First-principles data

ε-Ag₃Sn (Pmmn), (100) face, 4.8 Å thin film by vdW-DF-C09 (remark: doubtful: it includes the strain energy of another functional's geometry) -> surface energy γ 1.1 J/m2
NiS₂ (Pnma), (001) face, 11.1 Å thin film by GGA-PBE -> mean nearest-neighbour distance 2.170 angstrom, extent of the slab's atomic coordinates along the surface normal 10.48 angstrom, shortest interatomic contact 2.074 angstrom